First-principles data

[ωB97X-D3(BJ)] gaseous GeFI⁺, doublet, cation of: fluoroiodogermylene: zero-point energy = 0.064 eV
[PBEsol] Si substituting for Ru at the Σ9 (221)[1-10] symmetric tilt grain boundary in CsCl-type RuAl, one solute atom per 0.80 nm² (remark: not checked against measurements): segregation energy from a substitutional site in bulk RuAl (negative if bound) (most stable site) = -1.51 eV
[r²SCAN + Boltzmann transport] hcp Ru(11-20) roughened by a two-layer-high mound of about one monolayer of its own atoms, 80 Å² surface cell (remark: this method missed its lab check): diffuseness 1 - p of electron scattering (share of drift momentum lost, 0 if specular) = 0.808, added resistivity times thickness per surface of a thick film (averaged over current directions) = 6.22 μΩ cm nm, added resistivity times thickness per surface of a thick film (current along [0001]) = 3.64 μΩ cm nm, added resistivity times thickness per surface of a thick film (current along [1-100]) = 8.81 μΩ cm nm
[B2GP-PLYP-D3(BJ)//ωB97X-D3(BJ)] gas-phase dissociative electron attachment e⁻ + InBr3(NCMe) → InBr2(NCMe)⁻ (as loosely held pieces) + Br, NCMe: acetonitrile (remark: not checked against measurements): thermochemical threshold energy at 0 K = 0.17 eV
[r²SCAN ΔSCF on r²SCAN+rVV10 geometries] NiSi(010) (clean surface, Pnma indexing, b = shortest axis), F atom (bonded to C) of intact adsorbed CF, coverage 0.89 per nm² (remark: its lab check passed, but had no case like this; the thin slab distorts; the surface is metastable, as it has a lower form; a bond of the surface opens): core-level F 1s binding energy (from the Fermi level, calibrated to one measured line) = 684.98 eV
[BEEF-vdW on rescaled rev-vdW-DF2 geometries] Mn in place of one Al atom 2.4 Å below the Al(111) surface (remark: the same calculation in rev-vdW-DF2 missed its lab check on pure metals): substitution energy (Mn taken from a free Mn atom, Al returned to solid Al) = -3.69 eV, segregation energy (from the like site 4.7 Å deep, negative if this site is favored) = 0.15 eV
[DD-PBE0 on HSE06 geometries] InGaZnO4 (P2/m), Hg on Ga's site, Ga and Zn ordered in rows, charge 0, spin 1/2, about Cs symmetry, nucleus: Hg with 5 O at 2.09 to 2.21 Å, part of the defect, 2.18 Å from the atom with the most spin (remark: the isotropic part lacks core polarization): isotropic ¹⁹⁹Hg hyperfine coupling a = -1913 MHz, axial ¹⁹⁹Hg hyperfine coupling b (A∥ = a + 2b) = 135 MHz
[r2SCAN] interstitial H in a stack of orthorhombic Hf0.5Zr0.5O2 between TiN(111) electrodes, 1.8 Å from the electrode's outer plane at interface 1, 6.3×10¹³ per cm² (remark: one site in one model; the oxide holds a little charge at the Fermi level; only its sign was checked against measurements): shift of the electron barrier (positive if the effective work function rises) = 0.00 eV
[a collision-limit estimate on PBE0-D3(BJ)] gas-phase reaction RhCp(CO)(OH2) → RhCp(CO) + H2O (remark: not checked against measurements; a ground state's spin is unsure): log10 of an upper bound on the high-pressure rate constant in s⁻¹ (200 °C) = 9.4, log10 of an upper bound on the high-pressure rate constant in s⁻¹ (300 °C) = 10.7, log10 of an upper bound on the high-pressure rate constant in s⁻¹ (400 °C) = 11.6
[B2GP-PLYP-D3(BJ)//ωB97X-D3(BJ)] process AlF2(NH2)(g) + e⁻ → AlF(NH2)(g) + F⁺(g) + 2e⁻ (remark: not checked against measurements): thermochemical threshold energy at 0 K = 24.11 eV
[B2GP-PLYP-D3(BJ)//ωB97X-D3(BJ)] gas-phase reaction e + Ir(N2) → N2⁺ + Ir + 2e (remark: not checked against measurements): thermochemical threshold energy at 0 K = 16.66 eV
[transition-state theory on ωB97M-V//r²SCAN+rVV10] amorphous SiO2 film surface with an areal OH density of 4.1/nm², (cyclopentadienyl)tris(dimethylamido)hafnium adsorbed on a full inhibitor layer of butylphosphonic acid (bound by BuPO3H2 + OH* → PC4H10O3* + H2O; 3.4 per nm²), 1.45 nm² cell, gas at 10 Pa (remark: not checked against measurements; one patch of a glass that a learned potential made; the slab has a lower form; with estimated vibrations): log10 of the equilibrium fractional coverage by the intact molecule, ignoring reactions (250 °C) = -8.1